Simulation summary

[PBE+D3(BJ)] Ce₂O₂Te (cerium oxytelluride) (I4/mmm): formation energy per atom = -2.86 eV atom⁻¹
[PBE+D3(BJ)] Pt₂SSe₃ (Pm): a-axis lattice constant = 4.800 Å, unit cell dimension b = 3.721 Å, lattice constant c = 6.446 Å, interaxial angle β in the conventional cell = 90.14 °